tetragonal AgHg<sub>2</sub>AlS<sub>4</sub> [I-42m], substitutional iron on the aluminum site (Fe<sub>Al</sub>)
functional: r2SCAN, against HSE06's band edges
acceptor ionization energy: 1.54 eV
ionization energy of the deepest defect level, measured from the nearer band edge: 0.02 eV

tetragonal BeZnSi<sub>2</sub>As<sub>4</sub> [I-4], substitutional copper on the zinc site (Cu<sub>Zn</sub>)
functional: r2SCAN, against HSE06's band edges
acceptor ionization energy: 0.09 eV
ionization energy of the deepest defect level, measured from the nearer band edge: 0.09 eV

monoclinic Na<sub>4</sub>AlHfSi<sub>2</sub>O<sub>8</sub>(PO<sub>4</sub>) [Cc], sodium-site vacancy (V<sub>Na</sub>)
functional: r2SCAN, against HSE06's band edges
acceptor ionization energy: 1.57 eV
ionization energy of the deepest defect level, measured from the nearer band edge: 1.57 eV

geikielite (MgTiO3) [R-3], Ga on Ti's site
functional: r2SCAN, against HSE06's band edges
acceptor ionization energy: 1.31 eV
ionization energy of the deepest defect level, measured from the nearer band edge: 1.31 eV

orthorhombic Cd<sub>2</sub>ZnS<sub>3</sub> [Imm2], substitutional antimony on the sulfur site (Sb<sub>S</sub>)
functional: r2SCAN, against HSE06's band edges
acceptor ionization energy: 1.36 eV
ionization energy of the deepest defect level, measured from the nearer band edge: 1.00 eV

BaGa(BO3)F2 [P63/m], Cs on Ba's site
functional: r2SCAN, against HSE06's band edges
acceptor ionization energy: 1.48 eV
ionization energy of the deepest defect level, measured from the nearer band edge: 1.48 eV
peak emission energy E<sub>em</sub> of the defect: 4.30 eV
classical capture barrier: 3.23 eV

triclinic Ge<sub>4</sub>SeS<sub>3</sub> [P-1], substitutional manganese on the germanium site (Mn<sub>Ge</sub>)
functional: r2SCAN+rVV10, against HSE06's band edges
acceptor ionization energy: 1.36 eV
ionization energy of the deepest defect level, measured from the nearer band edge: 0.27 eV

rhombohedral NiSi<sub>64</sub> [R-3m], substitutional magnesium on the silicon site (Mg<sub>Si</sub>)
functional: r2SCAN, against HSE06's band edges
acceptor ionization energy: 0.12 eV
ionization energy of the deepest defect level, measured from the nearer band edge: 0.12 eV

scheelite-type ScVO4 [I41/a], Sn on V's site
functional: r2SCAN, against HSE06's band edges
acceptor ionization energy: 0.82 eV
ionization energy of the deepest defect level, measured from the nearer band edge: 0.82 eV

2H-LiTaS<sub>2</sub>, lithium-site vacancy (V<sub>Li</sub>)
functional: a hydrogen-like model (on r2SCAN's band mass)
remark: a hydrogen-like estimate
acceptor ionization energy: 0.04 eV
ionization energy of the deepest defect level, measured from the nearer band edge: 0.04 eV

orthorhombic Y2W3O12 [Pbcn], interstitial Cu
functional: r2SCAN, against HSE06's band edges
acceptor ionization energy: 5.44 eV
ionization energy of the deepest defect level, measured from the nearer band edge: 1.37 eV

B1 MgSe, substitutional sodium on the magnesium site (Na<sub>Mg</sub>)
functional: r2SCAN, against HSE06's band edges
remark: with a trapped carrier that spread in a larger cell
acceptor ionization energy: 0.34 eV
ionization energy of the deepest defect level, measured from the nearer band edge: 0.34 eV

zinc-blende AlP [F-43m], Fe on Al's site
functional: r2SCAN, against HSE06's band edges
acceptor ionization energy: 1.56 eV
ionization energy of the deepest defect level, measured from the nearer band edge: 0.73 eV
peak emission energy E<sub>em</sub> of the defect: 1.44 eV
classical capture barrier: 4.43 eV

monoclinic Li<sub>5</sub>TaO<sub>5</sub> [C2/m], substitutional germanium on the tantalum site (Ge<sub>Ta</sub>)
functional: r2SCAN, against HSE06's band edges
acceptor ionization energy: 1.59 eV
ionization energy of the deepest defect level, measured from the nearer band edge: 1.59 eV
peak emission energy E<sub>em</sub> of the defect: 2.25 eV
classical capture barrier: 0.83 eV

alpha-ZnMoO<sub>4</sub>, substitutional antimony on the molybdenum site (Sb<sub>Mo</sub>)
functional: r2SCAN, against HSE06's band edges
acceptor ionization energy: 1.73 eV
ionization energy of the deepest defect level, measured from the nearer band edge: 1.73 eV

Al8SbAs7 [F-43m], Ge on Sb's site
functional: r2SCAN, against HSE06's band edges
acceptor ionization energy: 0.22 eV
ionization energy of the deepest defect level, measured from the nearer band edge: 0.22 eV